First-principles data

| Formula | Symmetry | Theory | Remark | Result |
|---|---|---|---|---|
| K2HgZnBr6 | R3 | r2SCAN+rVV10 | - | mean electron mass 0.46 electron masses |
| GdNi | #63 | r2SCAN meta-GGA | - | mean Bader charge (Gd) 1.27 e; mean Bader charge (Ni) -1.27 e |
| Sr5Pd6P6 | #51 | r2SCAN meta-GGA | - | volume 20.6 Å³ per atom |
| CaCoRuO6 | #149 | r2SCAN+U | - | field gradient Vzz (Ca) -0.175 ×10²¹ V/m²; field gradient's asymmetry (Ca) 0.14; quadrupole coupling size (Ca) 0.173 MHz; highest NQR line (Ca) 0.037 MHz; field gradient Vzz (Co) 0.35 ×10²¹ V/m²; field gradient's asymmetry (Co) 0.35 |
| Tl3MnCl5 | #140 | r2SCAN+U+rVV10 | - | largest spin moment within a sphere 4.31 μB |
| La6Mg23Ru | #225 | r2SCAN meta-GGA | - | nearest neighbours (La–Ru) 2.87 Å; nearest neighbours (Mg–Mg) 2.99 Å |
| Sc4Pb2N | #139 | r2SCAN meta-GGA | - | magnetisation 0.047 T; spin polarisation at Fermi level 22 % |
| La4Al | C2/m | r2SCAN meta-GGA | metallic, and in good metals electrons carry most of the heat | bulk over shear modulus 1.78; longitudinal sound speed 2.87 km/s; transverse sound speed 1.63 km/s; mean sound speed 1.81 km/s; Debye temperature 168 K; minimum lattice thermal conductivity 0.33 W/(m K) |